α-calcium fluoride, (110) in-plane biaxial strain of +3% by r2SCAN => CBM effective mass 0.56 m0
RuN3O3Br (P63mc) by LAK (remark: doubtful) => harmonic average of the effective mass of holes over crystal directions 2.309 m0
Ga4Al4P5As3 (P3m1) by HSE06 => calculated smallest valence-to-conduction band gap at the same k-point 1.841 eV
YTiF6 (Fm-3m), -1% biaxial strain in the (110) plane by PBEsol => near-Fermi-level density of states (DOS, window half-width ≈ 0.2 eV) 0.862 states/eV per atom, near-EF spin polarization 100 %, largest atomic spin magnetic moment 0.678 Bohr magnetons, strain energy 1.521 meV atom⁻¹, average in-plane normal stress (+ tensile, − compressive) -1.477 GPa
Rb2CuVCl6 (P-3m1) by HSE06 => calculated energy band gap 1.67 eV
Cd3Mg2Se4Te (R3m) by PET-OMAD-S+D3(BJ) (machine-learned potential) (remark: without LO-TO splitting) => ω_max(Γ) 298 cm⁻¹
C5H10N10O2 (P-1), at 1 GPa by r²SCAN+D3(BJ) (remark: doubtful) => CBM effective mass 5.30 m0
TiAlO3 (R3m) by PBEsol (remark: without LO-TO splitting) => ω_max(Γ) 813 cm⁻¹
Ni8SbP2 (C2/m) by r2SCAN => near-Fermi-level density of states (DOS, window half-width ≈ 0.4 eV) 0.517 states/eV per atom
KBe4As3 (P4/mmm) by r2SCAN => a 3.766 Å, c-axis length 9.830 Å, calculated density 3.571 g/cc, mean nearest-neighbour distance 2.420 Å
LaF2I (R-3m), +3% biaxial strain in the (0001) plane by r²SCAN+D3(BJ) => (0001) out-of-plane strain -1.511 %
Rb2MoOCl5 (I4mm) by r2SCAN => harmonic average of the effective mass of holes over crystal directions 2.355 m0, largest atomic spin magnetic moment 0.877 Bohr magnetons
KReBr6 (R-3) by PET-OMat-S (machine-learned potential) => cell volume per atom 36.0 A^3/atom
Ga4P2AsSb (P3m1), (0001) in-plane biaxial strain of -1.5% by SevenNet-l3i5 (machine-learned potential) => strain energy 4.157 meV atom⁻¹, average in-plane normal stress (+ tensile, − compressive) -1.950 GPa
Sn3Zn2Te5 (R-3m) by r2SCAN => a 4.307 Å, c-axis length 53.21 Å, calculated density 6.554 g/cc, mean nearest-neighbour distance 3.037 Å, shortest Te–neighbor distance in the first coordination shell 2.937 Å, d_max from Te to its first coordination shell 3.144 Å
Pd4NiCuSn2 (Pmmm) by HISS => cell volume per atom 15.0 A^3/atom
Ti3Co5 (Cmmm), +1% strain along [001], no Poisson relaxation by MEAM (force field) => strain energy 0.949 meV atom⁻¹, applied uniaxial stress (σ > 0 for tension) 2.481 GPa
MgCdZn4Te6 (P3m1) by PBEsol => cell volume per atom 29.8 A^3/atom
K4Ca4AsP3 (Amm2) by PBE0 (remark: doubtful: it includes the strain energy of another functional's geometry) => ΔE vs. I4mm order 0.104 meV atom⁻¹
BaZrNi2Sb2 (R3m) by SevenNet-0 (machine-learned potential) (remark: without LO-TO splitting) => ω_max(Γ) 236 cm⁻¹
Ta4Hf5 (P-3m1) by SevenNet-0 (machine-learned potential) => single-crystal elastic constant C44 11.53 GPa, Poisson's ratio (Hill) 0.458, isotropic aggregate VP 3.183 km s⁻¹, transverse sound velocity vt of the polycrystalline aggregate 0.886 km s⁻¹, Debye temperature ΘD from the average sound velocity 110.5 K
Ca2ZnNSb (P21/m), (100) in-plane biaxial strain of -1% by optB88-vdW => strain energy 1.555 meV atom⁻¹, average in-plane normal stress (+ tensile, − compressive) -1.119 GPa
LaPt12B6 (R-3m) by PBEsol (remark: without LO-TO splitting) => ω_max(Γ) 525 cm⁻¹
ScInSi2 (P-3m1) by PBEsol => cell volume per atom 19.3 A^3/atom